Simulation summary

With r2SCAN, we obtain for Ca₂RhCu₃ intermetallic (R-3m, no. 166) a volume per atom of 17 Å^3/atom.
With r2SCAN+rVV10, we obtain for Rb₂TeSe₄ (C2/m, no. 12) a volume per atom of 32 Å^3/atom.
With r2SCAN, we obtain for Mn₈Ge (manganese germanide) (Fmmm, no. 69) a volume per atom of 15 Å^3/atom.
Calculations on Zr₅Al₃N (zirconium aluminum nitride) (P6₃/mcm, no. 193) with r2SCAN yield a volume per atom of 18 Å^3/atom.